{"compound": "gas-phase proton-transfer reaction SiH2I2 + (CH3)2NNH2 → SiHI2NHN(CH3)2 + H2", "method": "ωB97X-D3(BJ)", "entropy of activation at 298 K with respect to the free reactants (singlet channel, 1 bar standard state) [J/(mol K)]": -182.8, "zero-point energy of the singlet transition state relative to the separated reactants [kJ mol⁻¹]": -7.1}
{"compound": "gas-phase dissociative ionization e⁻ + HfBr(NMe2) → HfBr + NMe2⁺ (rearranged) + 2 e⁻", "method": "B2GP-PLYP-D3(BJ)//ωB97X-D3(BJ)", "remark": "not checked against measurements; the spin-orbit correction may lower a closed shell slightly too much; spin-contaminated", "0 K thermochemical limit for the reaction [eV]": 10.00}
{"compound": "sinoite (Si2N2O)", "system": "Co at an interstitial site (Co_i), in the lowest form on its migration path", "method": "HSE06", "remark": "a rival form or path lies close; the supercell may bias an open shell's anisotropy; not checked against measurements", "lowest diagonal component of the elastic dipole tensor in its principal axes, for charge state +1 and a Fermi level at the valence band edge (positive if it swells the crystal) [eV]": -6.5, "second-largest principal value of the elastic dipole tensor P_ij at q = +1 with the Fermi level at the valence band edge (positive sign for expansion) [eV]": -5.2, "largest principal value of the elastic dipole tensor in charge state +1 with the Fermi level at the VBM (positive for lattice expansion) [eV]": -3.1}
{"compound": "amorphous 3:1:2 indium-gallium-zinc oxide", "system": "metal atom (of those within 4 Å) whose 1s level changes most at interstitial H (charge +1)", "method": "HSE06 ΔSCF on r²SCAN geometries", "remark": "not checked against measurements; a learned potential made the glass; without the cell's charged background, about 0.2 eV higher per unit of positive charge; some sites aren't minima in HSE06; some sites include a lasting rearrangement of the glass", "mean Ga 2p core-level binding-energy shift over 7 Ga sites (relative to the Ga mean in the defect-free film) [eV]": -0.01, "min. ΔBE(Ga 2p) (7 Ga sites, vs. mean Ga BE of the defect-free film) [eV]": -0.50, "Ga 2p core-level binding energy shift relative to the Ga average in the defect-free film (maximum over 7 sites where the atom is Ga) [eV]": 0.58, "mean Ga 2p core-level binding-energy shift over the 4 sites bonded to 4 O (relative to the Ga mean in the defect-free film) [eV]": 0.02, "mean Ga 2p core-level binding-energy shift over the 3 sites bonded to 5 O (relative to the Ga mean in the defect-free film) [eV]": -0.05, "mean In 3d core-level binding-energy shift over 11 In sites (relative to the In mean in the defect-free film) [eV]": 0.15}